## La2W2O9 (P-1), S substituting for O (site 7 of 9), 1 in 18
DFT (r2SCAN) results
ΔE_sub: 3.86 eV

## Ti3Zn3N (Fd-3m, #227), Mn dopant on a Ti site, 1-in-12 replacement
GAM results
remark: doubtful: it includes the strain energy of another functional's geometry
ΔE_sub: 1.13 eV

## PtAl8 (I4/mmm, #139), Ni dopant on a Pt site, 1-in-8 replacement
r2SCAN+rVV10 results
ΔE_sub: 1.17 eV

## BaTeSe2 (P4mm, #99), Y dopant on a Ba site, 1-in-8 replacement
rMS-RPBEl results
remark: doubtful: it includes the strain energy of another functional's geometry
ΔE_sub: 0.96 eV

## ZnAl3 (C2/m, #12), In dopant on a Zn site, 1-in-9 replacement
r2SCAN+D3(BJ) results
ΔE_sub: 0.52 eV

## KTlTe5 (Cm, #8), Si dopant on a Tl site, 1-in-4 replacement
BEEF-vdW results
ΔE_sub: 1.74 eV

## zircon-type ZrSiO4, Cd dopant on a Si site, 1-in-6 replacement
DFT-PBEsol results
ΔE_sub: 11.20 eV

## In2GeSiO7 (Cm), Cd substituting for In, 1 in 6
DFT-PBEsol results
ΔE_sub: 3.09 eV

## Sc7GaN8 (C2/m, #12), C dopant on a N site (site 2 of 4), 1-in-24 replacement
hybrid DFT (HSE06) results
remark: doubtful: it includes the strain energy of another functional's geometry
ΔE_sub: 4.47 eV

## Sr2Pd4ZnP3 (P-4m2), Cd substituting for Pd (site 1 of 3), 1 in 16
r2SCAN+rVV10 results
ΔE_sub: 0.77 eV

## MoP2 (Cmc21, #36), Sb dopant on a Mo site, 1-in-12 replacement
DFT-PBEsol results
ΔE_sub: 5.13 eV

## Ca5Ge3O11 (P-1, #2), Ga dopant on a Ge site (site 2 of 3), 1-in-6 replacement
DFT-PBEsol results
ΔE_sub: 2.40 eV

## CaLa2SnN (P2/m, #10), C dopant on a N site, 1-in-6 replacement
DFT-PBEsol results
ΔE_sub: 2.87 eV

## α-Zn3V2O8, Au dopant on a Zn site (site 2 of 2), 1-in-6 replacement
hybrid DFT (HSE06) results
ΔE_sub: 4.83 eV

## double perovskite Ba2MgUO6, F dopant on an O site, 1-in-18 replacement
SevenNet-0+D3(BJ) (machine-learned potential) results
ΔE_sub: -0.90 eV

## Tl3PO4 (P63, #173), Sn dopant on a P site, 1-in-4 replacement
DFT-PBEsol results
ΔE_sub: 5.87 eV

## Co2Ag2Cu3 (Cm), Pd substituting for Ag (next to 4 Ag, 5 Co and 3 Cu), 1 in 10
DFT-PBEsol results
ΔE_sub: -0.63 eV

## L12 Pt3In (Pm-3m, #221), Ag dopant on a Pt site, 1-in-24 replacement
DFT (r2SCAN) results
ΔE_sub: 0.40 eV

## chalcopyrite CuAlTe2, Sn dopant on a Cu site, 1-in-10 replacement
r2SCAN+D3(BJ) results
remark: doubtful: it includes the strain energy of another functional's geometry
ΔE_sub: 2.74 eV

## La5AuSn2 (Pbam), Ge substituting for Sn, 1 in 8
BEEF-vdW results
remark: doubtful: it includes the strain energy of another functional's geometry
ΔE_sub: 0.08 eV

## La3Ga4Cl (I4/mcm, #140), Ge dopant on a Ga site, 1-in-16 replacement
MACE-MPA-0 (machine-learned potential) results
ΔE_sub: -0.24 eV

## Ba2ZnO3 (C2/c, #15), Ge dopant on a Zn site, 1-in-4 replacement
DFT-PBEsol results
ΔE_sub: 0.75 eV

## Hf2Ti3C4 (C2/m, #12), B dopant on a C site (next to 1 Hf and 5 Ti), 1-in-12 replacement
DFT-PBEsol results
ΔE_sub: 1.21 eV

## Sr2CrNbO6 (C2/m, #12), F dopant on an O site (5-fold site), 1-in-18 replacement
DFT-PBEsol results
remark: not the ground state
ΔE_sub: 0.22 eV